compound, space group, system, method, isotropic surface stress f (tensile positive) [N/m]
(2 0 -1)-oriented Cr₂TiS₄ surface, "C2/m, #12", "S-terminated, with Cr beneath", r²SCAN, 0.9
(0 0 1)-oriented La₂AuSn₂ surface, "C2/m, #12", "Sn-terminated, with Au beneath", r²SCAN, 1.5
CaCu2P2, I4/mmm, "(001) surface, ending in half a plane of Ca over P", r²SCAN, 2.2
(1 0 0)-oriented Fe₂Pd₃Au surface, "P4/mmm, #123", "terminated by half a layer of Pd, with Fe₂Au beneath", r²SCAN, 1.2
(1 1 0)-oriented RuB2-type osmium diboride surface, -, "B-terminated, with Os beneath", r²SCAN, 4.5
(10-10)-oriented LaNiP surface, "P6₃/mmc, #194", "terminated by half a layer of La, with NiP beneath", r²SCAN, -0.8
Cu2AuGa, Pmmn, "(001) surface, ending in Au over Ga", r²SCAN, 1.4
(1 0 1)-oriented C₅H₆N₃NaO₇ surface, "P2₁/m, #11", "Na-terminated, with H₂N beneath", r2SCAN+rVV10, -0.1
(1 1 0)-oriented K₄ZnBi₂ surface, "C222₁, #20", "terminated by half a layer of K, with K beneath", r2SCAN+rVV10, 0.1
(0 1 1)-oriented TaW₂Mo surface, "Immm, #71", "terminated by half a layer of Mo, with W beneath", r²SCAN, 2.9
(1 1 0)-oriented cubic strontium manganese trioxide surface, -, "terminated by half a layer of O, with SrMnO beneath", r2SCAN+U, -0.1
ScAu2In, Fm-3m, "(100) surface, ending in half a plane of Au over ScIn", r²SCAN, 0.9
vacancy-ordered double perovskite cesium hexachlorotellurate(IV), "Fm-3m, #225", "(1 1 1) surface plane, CsCl₃-terminated, with Te beneath", r2SCAN+rVV10, 0.0
(0 1 1)-oriented La₂Sc₂O₅ surface, "Imma, #74", "terminated by half a layer of ScO₂, with La beneath", r²SCAN, -0.2
(0 1 0)-oriented CsAgBr₂ surface, "Cmcm, #63", "Br-terminated, with Cs beneath", r2SCAN+rVV10, 0.2
rhombohedral Bi, R-3m, "(0001) surface, ending in Bi over Bi", r2SCAN+rVV10, 1.0
(2 1 1)-oriented Mg₂ZnN₂ surface, "I4/mmm, #139", "Mg-terminated, with N beneath", r²SCAN, 0.6
(1 0 1)-oriented Nb₆MoMn surface, "I4/mmm, #139", "terminated by half a layer of Mn, with Nb beneath", r²SCAN, 2.6
Ba5CaTe6, C2/m, "(131) surface, ending in Te over Ba5CaTe4", r2SCAN+rVV10, 0.5
Sc4GeTe4, C2/m, "(001) surface, ending in Te over Sc", r2SCAN+rVV10, 0.2
C2H2AgClN2S2, P212121, "(001) surface, ending in S over Ag", r2SCAN+rVV10, -0.5
(1 1 2)-oriented BaSr₂GaO₄F surface, "I4/mcm, #140", "terminated by half a layer of Ba₂Sr₂O₂, with 2 O beneath", r²SCAN, 0.1
(1 1 0)-oriented Ca₄ScZn₅ surface, "P4/mmm, #123", "Ca₄ScZn₅-terminated, with Ca₄ScZn₅ beneath", r²SCAN, 0.7
(1 1 0)-oriented Y₅AgTe₄ surface, "I4/m, #87", "Te-terminated, with Y beneath", r2SCAN+rVV10, 0.8
(0 1 0)-oriented RbV₃O₈ surface, "P2₁/m, #11", "VO-terminated, with O beneath", r²SCAN, -0.4
(0 0 1)-oriented LaMnN₂ surface, "Pmmn, #59", "N-terminated, with La beneath", r²SCAN, 3.4
(1 0 0)-oriented ScTi₂Ga₄ surface, "I4/mmm, #139", "terminated by 2 Ga, with ScTi₂ beneath", r²SCAN, 2.6
(0 0 1)-oriented Nb₂P₅ surface, "Pnma, #62", "P-terminated, with P, 2 Nb and P beneath", r²SCAN, 2.1
(0 1 1)-oriented C₁₄H₂₈CoN₂O₁₂ surface, "P-1, #2", "HO₂-terminated, with H beneath", r2SCAN+U+rVV10, 0.2
(1 1 1)-oriented rock-salt cadmium monoxide surface, -, "terminated by half a layer of O, with Cd beneath", r²SCAN, -0.8
(0 1 1)-oriented Y₂NbRu₂ surface, "Immm, #71", "Y-terminated, with Ru beneath", r²SCAN, 1.9
FeGe₂ (iron digermanide), "Fm-3m, #225", "(1 1 1) surface plane, Ge-terminated, with Fe beneath", r²SCAN, 1.1